Calculated properties

| Formula | Method | Remark | E_m of interstitial F along [1-10] [eV] | E_m of interstitial F along [33-2] [eV] |
|---|---|---|---|---|
| F diffusion along the Σ11 (113)[1-10] symmetric tilt grain boundary in bcc W | RPBE | the same calculation in r2SCAN missed its lab check | 0.68 | 3.28 |